- RbVFeF7 [#63]: PBE+U magnetic moment 0.50 μ_B/atom
- Co2In2O5 [#194]: PBE+U magnetic moment 0.00 μ_B/atom
- CaMn2Pb2 [#139], ↑↓↑↓ spin stacking of (110) planes: LDA (VWN) magnetic moment 0.00 μ_B/atom
- B20 MnSi [P213], +1% biaxial strain in the (001) plane: PW91 magnetic moment 0.46 μ_B/atom; vs lab value: unstrained MnSi (B20, P213): saturation moment per atom = 0.2 μB (spontaneous moment per Mn; helimagnetic in zero field)